Computed values

With DFT (PBEsol), we obtain for CuSbTe2 (space group Amm2) a density of states within about 0.2 eV of the Fermi level of 0.419 states/eV per atom and a mean Fermi velocity of 7.319 10⁵ m/s. Calculations on LuHgSn$_2$ (space group P4/nmm) with r²SCAN-L yield a density of states within about 0.2 eV of the Fermi level of 0.457 states/eV per atom. With r2SCAN meta-GGA, we obtain for LaPtPb$_2$Si (space group I4mm) (-2.4% uniaxial deformation along [110]) a density of states within about 0.2 eV of the Fermi level of 0.287 states/eV per atom, an energy relative to the unstrained cell of 3.572 meV/atom and a uniaxial stress, positive in tension of -2.007 GPa. With DFT (PBEsol), we obtain for HfIrNiSi$_2$ (space group Cccm) a density of states within about 0.2 eV of the Fermi level of 0.407 states/eV per atom. Calculations on Ca$_4$Se$_3$ (space group R-3m) ((11-20) plane strained biaxially by +1.5%, remaining dimensions unchanged) with DFT-LDA yield a density of states within about 0.2 eV of the Fermi level of 0.197 states/eV per atom. With HSE06 hybrid DFT, we obtain for NbNi2Si2 (space group I4/mmm) a density of states within about 0.2 eV of the Fermi level of 0.275 states/eV per atom. With HSE06 hybrid DFT, we obtain for GeZr$_2$C$_2$Sn (space group I-4m2) a density of states within about 0.2 eV of the Fermi level of 0.317 states/eV per atom. Calculations on Y$_2$FeAu (space group P4/mmm) (-1.5% equibiaxial strain in (001)) with DFT (PBEsol) (remark: doubtful) yield a density of states within about 0.2 eV of the Fermi level of 0.641 states/eV per atom, a mean Fermi velocity of 4.233 10⁵ m/s, a largest spin moment on one atom of 0.100 μB, an energy relative to the unstrained cell of -1.892 meV/atom and a spin polarisation near the Fermi level of -24.07 %. Calculations on Ti$_3$VCrN$_5$ (space group R3m) with optB86b-vdW yield a density of states within about 0.2 eV of the Fermi level of 0.487 states/eV per atom, a spin polarisation near the Fermi level of 0.48 % and a largest spin moment on one atom of 2.098 μB. Calculations on Zr$_2$PdLi$_3$Al$_2$ (space group P3m1) with DFT-LDA yield a density of states within about 0.2 eV of the Fermi level of 0.614 states/eV per atom. Calculations on TaNiCo$_4$ (space group F-43m) (fixed TaIrCo$_4$ cell) with mBEEF yield a density of states within about 0.2 eV of the Fermi level of 1.073 states/eV per atom, a spin polarisation near the Fermi level of -56.96 % and a largest spin moment on one atom of 1.567 μB. Calculations on Ru$_2$AgCu$_3$ (space group Amm2) (+3% uniaxial deformation along [001]) with r2SCAN meta-GGA yield a density of states within about 0.2 eV of the Fermi level of 1.049 states/eV per atom, an energy relative to the unstrained cell of 4.668 meV/atom and a uniaxial stress, positive in tension of 3.428 GPa.